According to PBEsol ΔSCF on r2SCAN+rVV10 geometries, a surface Ga atom (bonded to 2 As, and to 2 F of the adsorbate; 0.2 Å below the adsorbate-free surface's top heavy atom) beside reacted ClF3 (split into Cl (on As and In), F (on Ga), F (on In) and F (on Ga and In)) on clean In₀.₅Ga₀.₅As(110) (coverage 0.69 per nm²) (remark: its lab check passed, but had no case like this; the alloy is an ordered stand-in; its calibration, in a metal, may not carry over; other products may be lower) has a core-level Ga 2p3/2 binding energy (from the vacuum level of the adsorbate-free surface, calibrated to one measured line) of 1121.62 eV.

At the RPBE ΔSCF on r2SCAN+rVV10 geometries level, a Ga atom (in CH3Ga; bonded to C, and to 3 Ta of the surface) of reacted GaMe3 (split into CH3Ga (on Ta) and 2 × CH3 (on Ta)) on bare Ta(110) (coverage 0.81 per nm²) (remark: its lab check passed, but had no case like this; its calibration, in a metal, may not carry over; other products may be lower) shows a core-level Ga 2p3/2 binding energy (from the Fermi level, calibrated to one measured line) of 1116.01 eV.

According to HSE06 ΔSCF on r2SCAN+rVV10 geometries, a surface Ga atom (bonded to 3 N, and to Ru of the adsorbate; 0.3 Å above the adsorbate-free surface's top heavy atom) beside intact adsorbed RuCp2 on bare GaN(10-10) (coverage 1.01 per nm²) (remark: its lab check passed, but had no case like this; partly dissociated, with a bond stretched by over 18%; its calibration, in a metal, may not carry over) has a core-level Ga 2p3/2 binding energy (from the vacuum level of the adsorbate-free surface, calibrated to one measured line) of 1121.27 eV.

At the r2SCAN ΔSCF on r2SCAN+rVV10 geometries level, a Ga atom (bonded to 3 C, and to O of the surface) of intact adsorbed GaMe3 on pristine monoclinic HfO₂(001) (coverage 0.95 per nm²) (remark: its lab check passed, but had no case like this; the surface is metastable, as it has a lower form; its calibration, in a metal, may not carry over) shows a core-level Ga 2p3/2 binding energy (from the vacuum level of the adsorbate-free surface, calibrated to one measured line) of 1122.12 eV.

According to PBEsol ΔSCF on r2SCAN+rVV10 geometries, a surface Ga atom (bonded to 3 O, and to 2 F of the adsorbate; 1.5 Å below the adsorbate-free surface's top heavy atom) beside reacted MoF6 (split into F5MoO (with O from the slab, on Ga) and F (on Ga)) on hydroxyl-covered β-Ga₂O₃(010) slab with 5.8 terminal and 5.8 bridging OH per nm² of surface (coverage 0.73 per nm²) (remark: its lab check passed, but had no case like this; its calibration, in a metal, may not carry over; other products may be lower) has a core-level Ga 2p3/2 binding energy (from the vacuum level of the adsorbate-free surface, calibrated to one measured line) of 1122.62 eV.

According to PBEsol ΔSCF on r2SCAN+rVV10 geometries, a surface Ga atom (bonded to 3 As, and to P of the adsorbate; 0.5 Å below the adsorbate-free surface's top heavy atom) beside intact adsorbed PH3 on bare GaAs(110) (coverage 0.74 per nm²) (remark: its lab check passed, but had no case like this; its calibration, in a metal, may not carry over) has a core-level Ga 2p3/2 binding energy (from the vacuum level of the adsorbate-free surface, calibrated to one measured line) of 1121.78 eV.

According to r2SCAN ΔSCF on r2SCAN+rVV10 geometries, a Ga atom (bonded to 3 C, and to N of the surface) of intact adsorbed GaMe3 on NH₂/H-terminated Si(100)-(2×1) (one of each per dimer, all NH₂ on the same side of the dimer row) (coverage 0.85 per nm²) (remark: its lab check passed, but had no case like this; its calibration, in a metal, may not carry over) has a core-level Ga 2p3/2 binding energy (from the vacuum level of the adsorbate-free surface, calibrated to one measured line) of 1120.22 eV.

At the PBEsol ΔSCF on r2SCAN+rVV10 geometries level, a Ga atom (bonded to 3 C, and to O of the surface) of intact adsorbed GaMe3 on hydroxylated MgO(111) substrate with 13.1 × 10¹⁴ bridging OH groups/cm² (coverage 1.09 per nm²) (remark: its lab check passed, but had no case like this; its calibration, in a metal, may not carry over) shows a core-level Ga 2p3/2 binding energy (from the vacuum level of the adsorbate-free surface, calibrated to one measured line) of 1119.53 eV.